InGaZnO₄ (amorphous, quench rate = 3 K/ps), O atom (bonded to 2 In and 1 Ga at 1.79 to 2.19 Å), defect-free, quenched sample 7; HSE06 on r2SCAN geometries (remark: such values missed their lab check; a learned potential made the glass); ¹⁷O QCC (C_Q): 5.07 MHz
NH₂(ads) on CH₂CHCH₂-precovered Rh(111) with a CH₂CHCH₂ areal density of 2.0 × 10^14 cm⁻², 1.01 nm² cell; rev-vdW-DF2; adsorbate net charge from Bader charge analysis: -0.25 e; change in surface work function after adsorption: -0.31 eV; highest harmonic wavenumber of the adsorbate: 3411 cm-1
reaction AsO(OH)(g) + e⁻ → As(OH)⁺(g) + O(g) + 2e⁻; r2SCAN-D4//ωB97X-D3(BJ) (remark: not checked against measurements); thermochemical threshold Eth(0 K): 14.14 eV
amorphous Ga-Zn oxide (Ga:Zn = 2:1), Ga atom (bonded to 4 O; 3.24 Å from the defect) at interstitial H (charge -1; as H on metal; nearest metals Ga at 1.7 Å, Ga at 1.8 Å, Ga at 3.2 Å, Ga at 3.3 Å and Ga at 3.6 Å); HSE06 on r2SCAN geometries (remark: such values missed their lab check; a learned potential made the glass; usually not the lowest form at this charge; includes a lasting rearrangement of the glass); ⁷¹Ga quadrupole coupling C_Q (eQV_zz/h): 15.5 MHz
SiO₂(101) (α-cristobalite, single SiOH: 4.9 nm⁻²), C atom (in C12H14Hf; bonded to 3 C and Hf; one of 2 alike) of the adsorbed product of the step O-Hf(MeCp)2(OMe)* + H → O-Hf(MeCp)2* + MeOH (earlier: Hf(MeCp)2Me(OMe) binds at O-H and loses Me as CH4), coverage 0.61 per nm²; HSE06 ΔSCF on r2SCAN+rVV10 geometries (remark: its lab check passed, but had no case like this; the product may have lower forms); C 1s BE (vs. E_vac of the adsorbate-free surface, one-point calibration to experiment): 290.10 eV
reaction Si₃H₈* + Cl* → SiH₃SiH₂SiH₂* + HCl* on Ni-terminated δ-Ni₂Si(100) (axes b < a < c); RPBE//rev-vdW-DF2 (remark: not checked against measurements; an adsorbate has partly split); ΔEr (each adsorbed species calculated separately): 0.29 eV
gas-phase reaction ZrF2Cl2 → ZrF2Cl + Cl; a collision-limit estimate on ωB97M(2)//PBE0-D3(BJ) (remark: not checked against measurements); upper limit of log10 k∞ (k∞ in s⁻¹) at 200 °C: -36.5; upper limit of log10 k∞ (k∞ in s⁻¹) at 300 °C: -27.2; upper limit of log10 k∞ (k∞ in s⁻¹) at 400 °C: -20.6
polar dissociation of an isolated MoO₂(NH₂)₂ molecule to MoO₂(NH₂)⁺ and NH₂⁻ by electron impact; ωB97M-V//ωB97X-D3(BJ) (remark: not checked against measurements); thermochemical threshold Eth(0 K): 11.66 eV
C2 adsorbed on Si-terminated MnP-type RhSi(011) (axes b < a < c); rev-vdW-DF2; adsorbate net charge from Bader charge analysis: -1.71 e; work function shift on adsorption at 1 adsorbate per 1.58 nm²: 0.04 eV; highest harmonic wavenumber of the adsorbate: 1631 cm-1
slab model of the orthorhombic Pca21 Hf₀.₅Zr₀.₅O₂ (111) surface (free-standing, 5 cation layers), polar axis c, Hf and Zr in alternate planes, with 1 × (F⁻ added on the positive face and O replaced by F on the negative face) per 45 Å² cell; one-shot HSE06 on r2SCAN+rVV10 orbitals and geometries (remark: this method missed its lab check; the k-mesh can miss a band edge); ionisation energy I from bulk Ev at the surface with positive bound charge: 8.43 eV; ionisation energy from the bulk band edge (polarisation's negative face): 7.93 eV
restructured, hydroxylated h-La₂O₃(0001) surface bearing OH, after uptake of 0.8 HCl molecules per nm², reaction HCl(g) → HCl(surface, split or whole), 1.20 nm² cell; rev-vdW-DF2//r2SCAN+rVV10 (remark: not checked against measurements); mean reaction energy between zero coverage and this coverage: -2.23 eV
Ga-Zn-O in the amorphous phase (Ga:Zn at. ratio 1:2), O atom (bonded to 1 Ga and 3 Zn; 2.73 Å from the defect) at interstitial H (charge +1; as a hydroxyl; nearest metals Ga at 2.4 Å, Zn at 2.4 Å, Zn at 2.4 Å, Zn at 2.7 Å and Zn at 2.9 Å); HSE06 on r2SCAN geometries (remark: such values missed their lab check; a learned potential made the glass; includes a lasting rearrangement of the glass); ¹⁷O QCC (C_Q): 3.67 MHz
H-transfer step from adsorbed BHOH to the Ru(0001) surface, BHOH* → BOH* + H*; harmonic transition-state theory on optB88-vdW//rev-vdW-DF2 (remark: the same calculation in rev-vdW-DF2 missed its lab check on barriers; a bond is so stretched that an adsorbate may be little more than its pieces); 200 °C forward rate constant, log10(k/s⁻¹): 13.0; 300 °C forward rate constant, log10(k/s⁻¹): 13.1; 400 °C forward rate constant, log10(k/s⁻¹): 13.1
Cu₉LaMg₂ in #194, r2SCAN structure; r2SCAN + spin-orbit coupling; Sharvin conductance per unit area through the (0001) plane: 0.524 ×10¹⁵ S/m²; Sharvin conductance per unit area through the (101̄0) plane: 0.359 ×10¹⁵ S/m²; Sharvin conductance per unit area through the (112̄0) plane: 0.365 ×10¹⁵ S/m²; Sharvin conductance per unit area through the (101̄1) plane: 0.382 ×10¹⁵ S/m²
β-Si3N4 in P63/m, Mg on Si's site next to a vacancy of N, in its lowest form at each charge; HSE06 (remark: not checked against measurements); defect level E(+1/-1) − Ev, hydrostatic strain with ΔV/V₀ = -1.5%: 1.209 eV; defect level E(+1/-1) − Ev, hydrostatic strain with ΔV/V₀ = +1.5%: 1.389 eV; (+1/-1) charge transition level above the VBM at -2% biaxial strain in the (001) plane: 1.034 eV; ε(+1/-1) − E_VBM for the lowest-energy orientation under [100] uniaxial stress at -1% strain: 1.267 eV; ε(+1/-1) − E_VBM for the lowest-energy orientation under [100] uniaxial stress at +1% strain: 1.338 eV
one He atom on free-standing pristine monolayer InSe; RPBE-D3(0) on r2SCAN+rVV10 geometries (remark: r2SCAN+rVV10 missed its lab check on the few such cases measured; partly strain, at r2SCAN+rVV10's lattice constant); permeation transition-state energy relative to the gas phase: 1.44 eV; Ea for membrane permeation (from the physisorbed state): 1.45 eV; barrier from the energy minimum inside the pore to the highest point along the translocation pathway: 0.84 eV